Simulation summary

[r²SCAN+rVV10 with HSE06 band edges] ScAuSn(110)/AgAlTe2(101) heterojunction: valence band offset of ScAuSn with respect to AgAlTe2 = 1.09 eV, conduction band offset of ScAuSn with respect to AgAlTe2 = -0.721 eV
[r²SCAN+rVV10 with HSE06 band edges] ZnGeAs2(110)/Ge(110) heterojunction: valence band offset of ZnGeAs2 with respect to Ge = -0.467 eV, conduction band offset of ZnGeAs2 with respect to Ge = -0.117 eV
[r²SCAN+rVV10 with HSE06 band edges] SrS2(001)/hexagonal MoTe2(0001) heterojunction: valence band offset of SrS2 with respect to MoTe2 = -1.10 eV, conduction band offset of SrS2 with respect to MoTe2 = 0.0668 eV
[r²SCAN+rVV10 with HSE06 band edges] P-3m1 MgI2(0001) on P21/m ZrS3(001): valence band offset of MgI2 with respect to ZrS3 = -0.0830 eV, conduction band offset of MgI2 with respect to ZrS3 = 2.09 eV
[r²SCAN+rVV10 with HSE06 band edges] K2PtCl6(100)/IrF3(10-11) heterojunction: valence band offset of K2PtCl6 with respect to IrF3 = -0.920 eV, conduction band offset of K2PtCl6 with respect to IrF3 = -1.23 eV
[r²SCAN+rVV10 with HSE06 band edges] SrZnO2(001)/hexagonal BN(0001) heterojunction: valence band offset of SrZnO2 with respect to BN = -0.425 eV, conduction band offset of SrZnO2 with respect to BN = -2.09 eV
[r²SCAN+rVV10 with HSE06 band edges] CuBr(110)/BaSnO3(100) heterojunction, fit 3: valence band offset of CuBr with respect to BaSnO3 = 1.58 eV, conduction band offset of CuBr with respect to BaSnO3 = 1.19 eV
[r²SCAN+rVV10 with HSE06 band edges] Bi4Ge3O12(100)/XeIF7(110) heterojunction, fit 2: valence band offset of Bi4Ge3O12 with respect to XeIF7 = 2.46 eV, conduction band offset of Bi4Ge3O12 with respect to XeIF7 = 2.35 eV
[r²SCAN+rVV10 with HSE06 band edges] ZrGeO4(001)/AgYTe2(100) heterojunction, fit 2: valence band offset of ZrGeO4 with respect to AgYTe2 = -2.97 eV, conduction band offset of ZrGeO4 with respect to AgYTe2 = 1.42 eV
[r²SCAN+rVV10 with HSE06 band edges] CaWO4(001)/BaTe(100) heterojunction: valence band offset of CaWO4 with respect to BaTe = -3.90 eV, conduction band offset of CaWO4 with respect to BaTe = -0.365 eV
[r²SCAN+rVV10 with HSE06 band edges] cubic ZrO2(110)/BaO(100) heterojunction: valence band offset of ZrO2 with respect to BaO = -0.557 eV, conduction band offset of ZrO2 with respect to BaO = 1.21 eV
[r²SCAN+rVV10 with HSE06 band edges] Y2Si2O7(110)/Al6Ge5(11-20) heterojunction: valence band offset of Y2Si2O7 with respect to Al6Ge5 = -4.69 eV, conduction band offset of Y2Si2O7 with respect to Al6Ge5 = 1.12 eV
[r²SCAN+rVV10 with HSE06 band edges] ZnTe(100)/BiOBr(001) heterojunction: valence band offset of ZnTe with respect to BiOBr = 2.82 eV, conduction band offset of ZnTe with respect to BiOBr = 2.06 eV
[r²SCAN+rVV10 with HSE06 band edges] Fm-3m LiI(110) on R-3c Al2O3(0001), fit 2: valence band offset of LiI with respect to Al2O3 = 2.53 eV, conduction band offset of LiI with respect to Al2O3 = -0.706 eV
[r²SCAN+rVV10 with HSE06 band edges] InN(11-20)/KH(110) heterojunction: valence band offset of InN with respect to KH = 1.58 eV, conduction band offset of InN with respect to KH = -2.24 eV
[r²SCAN+rVV10 with HSE06 band edges] Sc2Se3(001)/RbLaO2(10-14) heterojunction: valence band offset of Sc2Se3 with respect to RbLaO2 = 1.93 eV, conduction band offset of Sc2Se3 with respect to RbLaO2 = -1.57 eV
[r²SCAN+rVV10 with HSE06 band edges] CaSO4(001)/hexagonal MoTe2(0001) heterojunction, fit 2: valence band offset of CaSO4 with respect to MoTe2 = -3.40 eV, conduction band offset of CaSO4 with respect to MoTe2 = 3.61 eV
[r²SCAN+rVV10 with HSE06 band edges] P213 RuSi(110) on F-43m InSb(110): valence band offset of RuSi with respect to InSb = 0.316 eV, conduction band offset of RuSi with respect to InSb = 0.924 eV
[r²SCAN+rVV10 with HSE06 band edges] P63mc InN(10-10) on Pnma LaYO3(110): valence band offset of InN with respect to LaYO3 = 1.89 eV, conduction band offset of InN with respect to LaYO3 = -3.78 eV
[r²SCAN+rVV10 with HSE06 band edges] Pmmn CrSBr(001) on Cmc21 Si2N2O(100), fit 2: valence band offset of CrSBr with respect to Si2N2O = 1.35 eV, conduction band offset of CrSBr with respect to Si2N2O = -3.57 eV
[r²SCAN+rVV10 with HSE06 band edges] cubic CdS(110)/Rb2O(111) heterojunction: valence band offset of CdS with respect to Rb2O = -1.70 eV, conduction band offset of CdS with respect to Rb2O = -2.34 eV
[r²SCAN+rVV10 with HSE06 band edges] BaMg2P2(0001)/InP(111)A heterojunction, fit 3: valence band offset of BaMg2P2 with respect to InP = 0.0834 eV, conduction band offset of BaMg2P2 with respect to InP = 0.458 eV
[r²SCAN+rVV10 with HSE06 band edges] Pnma TlAgTe(101) on P42/mnm SnO2(101): valence band offset of TlAgTe with respect to SnO2 = 2.86 eV, conduction band offset of TlAgTe with respect to SnO2 = 0.889 eV
[r²SCAN+rVV10 with HSE06 band edges] tetragonal GeO2(110)/Ba3P4(010) heterojunction, fit 2: valence band offset of GeO2 with respect to Ba3P4 = -3.08 eV, conduction band offset of GeO2 with respect to Ba3P4 = -0.402 eV
[r²SCAN+rVV10 with HSE06 band edges] P63/mmc InGaO3(0001) on F-43m BAs(111)B: valence band offset of InGaO3 with respect to BAs = -3.77 eV, conduction band offset of InGaO3 with respect to BAs = -2.22 eV
[r²SCAN+rVV10 with HSE06 band edges] tetragonal ZrO2(101)/rhombohedral MoS2(0001) heterojunction: valence band offset of ZrO2 with respect to MoS2 = -2.44 eV, conduction band offset of ZrO2 with respect to MoS2 = 1.84 eV
[r²SCAN+rVV10 with HSE06 band edges] ZnRh2O4(100)/Si(100) heterojunction: valence band offset of ZnRh2O4 with respect to Si = -1.47 eV, conduction band offset of ZnRh2O4 with respect to Si = 0.347 eV
[r²SCAN+rVV10 with HSE06 band edges] SnS2(0001)/InSe(0001) (P-6m2) heterojunction: valence band offset of SnS2 with respect to InSe = -1.48 eV, conduction band offset of SnS2 with respect to InSe = -0.301 eV
[r²SCAN+rVV10 with HSE06 band edges] orthorhombic BaTiO3(100)/InSe(0001) (P-6m2) heterojunction: valence band offset of BaTiO3 with respect to InSe = -1.67 eV, conduction band offset of BaTiO3 with respect to InSe = 0.746 eV
[r²SCAN+rVV10 with HSE06 band edges] NiFe2O4(011) [spinel (111)]/MoSe2(0001) heterojunction: valence band offset of NiFe2O4 with respect to MoSe2 = -1.51 eV, conduction band offset of NiFe2O4 with respect to MoSe2 = -0.399 eV
[r²SCAN+rVV10 with HSE06 band edges] Immm LiC(112) on Fm-3m RaF2(111): valence band offset of LiC with respect to RaF2 = 2.49 eV, conduction band offset of LiC with respect to RaF2 = -0.665 eV
[r²SCAN+rVV10 with HSE06 band edges] hexagonal GaN(11-20)/tetragonal ZrO2(100) heterojunction: valence band offset of GaN with respect to ZrO2 = 1.89 eV, conduction band offset of GaN with respect to ZrO2 = -0.604 eV; vs observed: the interface of GaN with ZrO2: valence band offset 1 eV (GaN's edge is the higher, film, ZrO2 by atomic layer deposition, XPS), conduction band offset 1.2 eV (ZrO2's edge is the higher, film, ZrO2 by atomic layer deposition, XPS)